| Crystal | Space group | Functional | Stiffness matrix element C<sub>44</sub> [GPa] | Stiffness matrix element C<sub>55</sub> [GPa] | Stiffness matrix element C<sub>66</sub> [GPa] | Stiffness matrix element C<sub>14</sub> [GPa] | Stiffness matrix element C<sub>15</sub> [GPa] | Stiffness matrix element C<sub>16</sub> [GPa] |
|---|---|---|---|---|---|---|---|---|
| AgCrF<sub>6</sub> | P-1 | r²SCAN+U | 20.3 | 36.1 | 18.4 | -12.3 | 12.9 | 0.0 |